Computed values

formula  space group  method  result  lab value
ZnMn2Te4  #227  r2SCAN  crystal density 5.94 g cm⁻³; E_compound − E_competing phases 39 meV atom⁻¹; energy of cohesion 2.89 eV atom⁻¹; density of states at the Fermi level 0.38 per eV per atom  -
LaCoO3  #15  r2SCAN+U  crystal density 6.88 g cm⁻³  LaCoO3 (R-3c): density 7280 kg/m³ (298 K, from lattice constants)
Rb2SiI6  #186  r2SCAN+rVV10  crystal density 4.51 g cm⁻³; E_compound − E_competing phases 99 meV atom⁻¹; energy of cohesion 2.57 eV atom⁻¹  -
LiCoPdF6  #163  PBE  crystal density 4.61 g cm⁻³; E_compound − E_competing phases -4 meV atom⁻¹; energy of cohesion 3.77 eV atom⁻¹  -
YNiPb2  #63  r2SCAN  crystal density 10.16 g cm⁻³; E_compound − E_competing phases 97 meV atom⁻¹; energy of cohesion 3.90 eV atom⁻¹; density of states at the Fermi level 0.35 per eV per atom  -
TaTe2  R-3m  r2SCAN+rVV10  crystal density 8.74 g cm⁻³; E_compound − E_competing phases 24 meV atom⁻¹; density of states at the Fermi level 0.46 per eV per atom  TaTe2 (monoclinic, C2/m): density 9.4 g/cm³ (298 K)
RbPO3  Pbcm  r2SCAN  crystal density 3.50 g cm⁻³; E_compound − E_competing phases 36 meV atom⁻¹; energy of cohesion 4.94 eV atom⁻¹  -
Na2PdS2  Cmc21  r2SCAN  crystal density 3.61 g cm⁻³; energy of cohesion 3.43 eV atom⁻¹  -
CsInSe2  C2/c  PBE  crystal density 4.12 g cm⁻³; E_compound − E_competing phases 28 meV atom⁻¹; energy of cohesion 3.00 eV atom⁻¹  -
Li4WO5  #87  r2SCAN  crystal density 5.56 g cm⁻³; E_compound − E_competing phases 39 meV atom⁻¹; energy of cohesion 5.20 eV atom⁻¹  -
KFeI4  #125  r2SCAN  crystal density 3.82 g cm⁻³; E_compound − E_competing phases 31 meV atom⁻¹; energy of cohesion 2.55 eV atom⁻¹  -
AcMnSi  I41md  r2SCAN  crystal density 6.77 g cm⁻³; E_compound − E_competing phases 26 meV atom⁻¹; energy of cohesion 4.31 eV atom⁻¹  -